zinc-blende GaAs [F-43m, cubic], Bi atom occupying a Ga lattice site, charge 0, atom: As with 3 Ga at 2.42 to 2.43 Å and 1 Bi at 2.79 Å, 2.8 Å from the defect by r2SCAN ΔSCF (remark: such values missed their lab check; one k-point can split like atoms by about 0.3 eV) => core-level As 3d binding-energy shift (relative to the perfect crystal) -0.38 eV, initial-state part of the As 3d shift (relative to the perfect crystal) -0.17 eV, final-state (screening) part of the As 3d shift (relative to the perfect crystal) -0.21 eV
CuAu-I ordered GaInAs2 [P-4m2, tetragonal], Be–vacancy complex (Be_{Ga}–V_{As}), In and Ga in alternate (001) planes (the real alloy is mostly random), charge 0, atom: As with 1 Be at 2.21 Å, 1 Ga at 2.46 Å and 2 In at 2.62 Å, 2.2 Å from the defect by HSE06 ΔSCF on r2SCAN geometries (remark: such values missed their lab check; one k-point can split like atoms by about 0.3 eV) => core-level As 3d binding-energy shift (relative to the perfect crystal) -0.20 eV
Al2O3 on As-terminated In0.5Ga0.5As(001), As atom (bonded to 1 O at 1.79 Å, 1 Ga at 2.56 Å and 1 In at 2.70 Å; bonded to the added O; 0.9 Å into the In0.5Ga0.5As from the interface) at an As dangling bond (backed by one As, one Ga and one In) with O in place of the As (charge 0; 1.5 Å into the In0.5Ga0.5As from the interface) in a stack by r2SCAN ΔSCF on HSE06 geometries (remark: atoms' shifts narrowly missed their lab check; one small model of the interface; the alloy is an ordered stand-in) => core-level As 3d binding-energy shift (relative to the same atom without the defect) 0.29 eV